Calculated properties

rVV10 gives a neutral tellurium vacancy in Li$_{3}$HTeO$_{4}$ [P2$_{1}$/m, #11] (36-atom supercell) a net μ$_{spin}$ per cell of 2 Bohr magnetons and a maximum local spin moment of 0.775 Bohr magnetons.
GFN1-xTB (tight binding) gives Ga$_{4}$AlP$_{3}$As$_{2}$ [F222, #22] a V/N of 22.7 Å3/atom.
DFT-HSE06 predicts that BaZnSn$_{2}$ [Cmcm, #63] has a D(E) averaged from about 0.2 eV below to about 0.2 eV above E$_{F}$ of 0.244 states/eV per atom.
OFR2 gives lead on the indium site in HfPdIn [P31m, #157] (1/9 substitution) (remark: doubtful: it includes the strain energy of another functional's geometry) a substitution energy E$_{sub}$ of 0.69 eV.
PBEsol+DMFT predicts that magnesium on the silicon site in copper metasilicate [Pmma, #51] (1/8 substitution) (remark: not the ground state) has a maximum long-time d-shell magnetic moment in the paramagnetic phase of 0.900 Bohr magnetons and a max. instantaneous d moment of 0.959 Bohr magnetons.
SevenNet-0 (machine-learned potential) predicts that Rb$_{2}$KAs [P6$_{3}$/mmc, #194] has a frequency of the lowest Γ-point optical mode (negative values denote imaginary frequencies) of 42.26 1/cm.
r²SCAN+D3(BJ) predicts that a neutral nitrogen vacancy (next to 3 Sc and 1 Sn) in Sc$_{2}$ZnSnN$_{4}$ [Pm, #6] (32-atom supercell) has a net μ$_{spin}$ per cell of 1 Bohr magnetons and a maximum local spin moment of 0.069 Bohr magnetons.
r²SCAN50 gives corundum-type indium(III) oxide [R$\bar{3}$c, #167] a calculated width of the largest electronic gap close to E$_{F}$ of 6.073 eV and a calculated E$_{LUMO}$ − E$_{HOMO}$ of 6.073 eV. Experiment gives it a band gap of 3.0 eV (corundum type, approximate).
DFT (LDA) gives niobium on the silicon site in Heusler MnFe$_{2}$Si (1/8 substitution) a D(E) averaged from about 0.4 eV below to about 0.4 eV above E$_{F}$ of 0.959 states/eV per atom, a spin polarization around the Fermi energy of 72.19 %, a net μ$_{spin}$ per cell of 24.55 Bohr magnetons and a maximum local spin moment of 2.284 Bohr magnetons.
MS-PBEl predicts that the (10-10) surface of LiTl2TiCl6 [P-3m1] (5.9 Å film) has an E$_{vac}$ − E$_{CBM}$ of 3.51 eV.
MACE-MPA-0 (machine-learned potential) gives La4FeCo3Sn4N4 [I-42m] a bulk modulus K of 96 GPa.
HSE12s+SOC gives a (100)-oriented Tl$_{4}$InBr$_{5}$ surface [I4/m, #87] (20.7 Å slab) an E$_{vac}$ − E$_{CBM}$ of 3.03 eV.
DFT-PBEsol gives PbAl$_{2}$ZrO$_{6}$ [P$\bar{3}$m1, #164] a bulk modulus K of 162 GPa.
AM05 gives a neutral cobalt vacancy in CoPdSi$_{4}$ [R$\bar{3}$m, #166] (24-atom supercell) a D(E) averaged from about 0.4 eV below to about 0.4 eV above E$_{F}$ of 0.262 states/eV per atom.
vdW-DF2 predicts that the (11-20) surface of CoAuAgSn2 [P3m1] (8.7 Å film) has a net magnetic moment μ of 0.05 Bohr magnetons per atom.
GAM predicts that a 2D form of Hf$_{2}$S$_{3}$Se [Pm, #6] (3 ML) has an electron band mass of 0.45 m0.
DFT-r2SCAN gives a neutral copper antisite on the bismuth site in CuBiSF$_{2}$ [Cmcm, #63] (30-atom supercell) an avg. 1NN radial relaxation around the defect (+ outward, − inward) of -0.052 angstrom and a displacement d$_{max}$ of the most displaced host atom of 0.841 angstrom.
HISS gives a (100)-oriented CaTiN$_{2}$ surface [Pmmn, #59] (7.2 Å slab) a calculated E$_{gap}$ of 3.02 eV.
DFT-HSE06 gives a (110)-oriented CsSnS$_{3}$ surface [P$\bar{1}$, #2] (10.8 Å slab) a calculated E$_{gap}$ of 3.06 eV. Experimentally, bulk CsSnS3 (triclinic, P-1) has a band gap of 2.44 eV.
BEEF-vdW predicts that In substituting for Nb in Ta2NbMoSe8 [P-6m2] (1 in 4) (remark: doubtful: the cells may differ in a second way, such as a distortion that only some of them made, so their differences needn't come from the stated change) has a D(E) averaged from about 0.4 eV below to about 0.4 eV above E$_{F}$ of 0.485 states/eV per atom.
rev-vdW-DF2 predicts that zinc on the iron site in Co$_{2}$FeSi [Fm$\bar{3}$m, #225] (1/8 substitution) has a D(E) averaged from about 0.4 eV below to about 0.4 eV above E$_{F}$ of 1.037 states/eV per atom, a spin polarization around the Fermi energy of -62.70 %, a net μ$_{spin}$ per cell of 38.34 Bohr magnetons and a maximum local spin moment of 2.690 Bohr magnetons.
DFT-r2SCAN predicts that a (11$\bar{2}$0)-oriented VCo$_{2}$Si$_{3}$ surface [R3m, #160] (3.7 Å slab) has an electron work function of 4.62 eV.
DFT-HSE06 gives TiTaZnC [R3m, #160] a calculated E$_{gap}$ of 0.00 eV.
DFT-HSE06 gives a (110)-oriented Sr$_{2}$PtH$_{6}$ surface [Cmce, #64] (7.7 Å slab) an E$_{vac}$ − E$_{CBM}$ of 1.55 eV.